Simulation summary

When Ag₈Sn [I4/mmm] is calculated with r²SCAN, the heat of formation is 0.01 eV per atom.
We ran PBEsol on Pd on the Cu site in Ti₃WCu₂ [P4/mmm] (Pd doping level: 6.25%) and found that its density of electronic states g(E) within roughly 0.4 eV on either side of the Fermi level is 1.101 states/eV per atom.
We ran r2SCAN+rVV10 on a neutral Se vacancy (site 4 of 5) in Sn4PtSe10 [P-3m1] (45-atom cell, from the pure elements) and found that its formation enthalpy is 2.27 eV.
We ran r²SCAN on the (100) surface of Ag4Cu [P4/nmm] (8.6 Å film) and found that its WF is 4.22 eV.
We ran HSE06 on the (100) surface of BaMg2AuAg [I4mm] (8.9 Å film) (remark: doubtful: it includes the strain energy of another functional's geometry) and found that its surface energy per unit area is 0.67 J/m2.
When In2SSe2 [C2/m] is calculated with HISS (remark: doubtful), the harmonic average of the effective mass of holes over crystal directions is 0.699 m_e.
When Ti on the Ta site in TaNbW₂ [P4/mmm] (1/8 substitution) is calculated with r2SCAN+SOC, the density of electronic states g(E) within roughly 0.4 eV on either side of the Fermi level is 0.802 states/eV per atom.
We ran PET-OMat-S (machine-learned potential) on Nb on the Zr site in ZrPdSi [Pnma] (1/8 substitution) and found that its energy of substitution is 0.92 eV.
We ran HSE06 on BeCN₂ [I4̄2d] and found that its calculated energy gap is 5.89 eV.
We ran rMS-RPBEl on Cu₃InTiSe₄ [P4̄3m] (remark: doubtful) and found that its harmonic average of the effective mass of holes over crystal directions is 4.068 m_e.
We ran r2SCAN+D4 on the (100) surface of AgAlS2 [Pna21] (9.9 Å film) and found that its surface energy per unit area is 0.65 J/m2.
When vanadium on the Nb site in LaNb₂Al₄ [I4/mmm] (1/8 substitution) is calculated with r²SCAN, the lattice parameter a is 7.029 Å, the length of lattice vector c is 5.438 Å, the doped-site bond distance d_avg, averaged over the 10 nearest neighbours is 2.813 Å and the change in average atomic volume is -1.074 %.
We ran HLE16 on the BeCdSe₂ (110) surface [I4̄2d] (4.0 Å thin film) and found that its ionisation energy is 7.57 eV.
We ran PBEsol on a neutral Fr interstitial in FrHO [Cmc2₁] (36-atom cell, chemical potentials of the pure elements) and found that its formation enthalpy is 4.60 eV.
We ran PET-OMat-S (machine-learned potential) on Sc₃Mn₂IrSn₂Ge [Pm] and found that its modulus of rigidity (Hill average) is 44.65 GPa, its Young's modulus (Voigt–Reuss–Hill average) is 113.8 GPa, its ω_max(Γ) of the simulation cell is 244.0 cm⁻¹, its E_mix (ref. Sc₃Mn₂IrGe₃ and Sc₃Mn₂IrSn₃, both Amm2) is 15.21 meV/atom, its ν_VRH is 0.274 and its isotropic aggregate V_P is 4.429 km s⁻¹.
When MgZn₃Cd₂S₄Se₂ [P1] is calculated with PBEsol, the heat of formation is -0.80 eV per atom.